DFT results

Compound, Symmetry, Case, Method, Remark, Result
"initially bare Si0.5Ge0.5(100), with buckled dimers (p(2×2)), after adsorbing 3.3 HCl per nm²", -, "removal of one surface atom as GeH(g), 1.23 nm² slab cell", RPBE//r2SCAN+rVV10, not checked against measurements; an upper bound; one random arrangement of the alloy, "removal energy at the easiest site found, with any ligands taken from the surface 4.71 eV"
CH₂CHC(O)CHCHCHCH* dissociation to CH₂CHC(O)CHCHCHC* + H* at the (111) surface of nickel, -, -, harmonic transition-state theory on rev-vdW-DF2, "this method missed its lab check on barriers; close to its periodic image, so may depend on the cell's size", "decadic logarithm of the forward rate coefficient in s⁻¹ at 200 °C 8.4; decadic logarithm of the forward rate coefficient in s⁻¹ at 300 °C 9.2; decadic logarithm of the forward rate coefficient in s⁻¹ at 400 °C 9.9; log10(k_rev/s⁻¹) at 300 °C, per site at unit coverages 8.1"
Ge, #227, "substitutional As on the Ge site at the 30° Shockley partial dislocation, Burgers vector 1/6⟨112⟩, line along ⟨110⟩, glide plane (111), core structure: glide set, with its core atoms paired along the line, one defect per 16.1 Å of line", r²SCAN, this method missed its lab check in Si, binding energy to the dislocation in charge state +1 (positive = attractive) 0.17 eV
HI adsorbed on the α-quartz SiO₂ (0001) surface (9.7 geminal silanols nm⁻²), -, "molecular adsorption, coverage 0.70 nm⁻²", RPBE-D3//r2SCAN+rVV10, the same calculation in r2SCAN+rVV10 missed its lab check, "electronic adsorption energy ΔE_ads, exothermic negative -0.21 eV"
"atomic H adsorbed on bare NiSi(010), in the setting Pnma, whose b is the shortest axis", -, surface concentration 0.89E14 cm-2, rev-vdW-DF2, "not checked against measurements; may include a relaxation of the slab itself; the thin slab distorts; the surface is metastable, as it has a lower form", "electronic adsorption energy ΔE_ads, exothermic negative -2.95 eV; adsorption energy using one-half the total energy of free H₂ as the zero -0.52 eV"
O₂ interstitial in amorphous Ga-Zn oxide with a cation ratio of Ga:Zn = 1:5, -, "charge -1, as a superoxide ion, with O bonded to Ga at 2.17 Å, Zn at 2.27 Å, and O bonded to Ga at 2.09 Å, Zn at 2.22 Å", r²SCAN, a learned potential made the glass, O–O bond distance 1.330 angstrom; highest harmonic vibrational frequency of the defect atoms (host fixed) 1114 cm⁻¹; average Bader effective charge of the O in question -0.43 e
D022 Al₃Ta, -, r²SCAN geometry, LAK, -, "(ρ₀λ)_a, constant mean free path 60.5 ×10⁻¹⁶ Ω m²; (ρ₀λ)_c, constant mean free path 44.5 ×10⁻¹⁶ Ω m²; ρλ product (constant mean free path, from the direction-averaged conductivity) 54.1 ×10⁻¹⁶ Ω m²"
"aqueous conversion of [Sn(C2H3N3)(H2O)3]²⁺ (distorted seesaw, singlet, ligand bound by 1 ring N, protonated at ring N) to [Sn(C2H3N3)(H2O)2]²⁺ (trigonal pyramidal, singlet, ligand bound by 1 ring N, protonated at ring N)", -, "balanced by liquid water; ligand, in any protonation state: 1,2,4-triazole", PBE0-D3(BJ)/SMD//B3LYP-D4 with no outer waters, not checked against measurements, change in standard Gibbs free energy at 25 °C 10.7 kJ mol⁻¹